Simulation summary

r2SCAN+rVV10 with PBEsol's Born charges and ε∞ gives rutile TiO2 with 2 Ge for Ti in 8 formula units (one quasi-random cell, stress-free, space group Cm, the ideal rutile cell's axes a ≤ b, single domain at 0 K and fixed strain) (remark: this method missed its lab check; a very soft mode makes the permittivity uncertain along one axis; functionals disagree on whether it's polar; undoped rutile TiO2 comes out much too soft) a directionally averaged static relative permittivity ε<sub>r</sub> of 211, an a-axis static dielectric constant of 283, a b-axis static k value of 283 and an ε<sub>c</sub>(0) of 68.4.
TASK on r2SCAN geometries gives SiGe (F-43m) at a substitutional Pb doping level of 7.3×10²⁰ cm⁻³ (Ge-site dopant fraction x = 3.12%) (chemically ordered alloy, periodic neutral impurities, r2SCAN lattice of the undoped host, spin-orbit coupling neglected) (remark: not checked against measurements) a VBM energy of the doped crystal relative to the pristine VBM, after alignment at the host cores of 0.052 eV, an unfolded spectral weight of the valence band maximum of 97 %, a Pb share of the VB edge of 3.6 %, an E<sub>C</sub>(doped) − E<sub>C</sub>(undoped) with the host cores aligned of -0.004 eV, a band-unfolding weight of the CBM state of 98 % and a proportion of the CBM wavefunction residing on Pb of 2.3 %.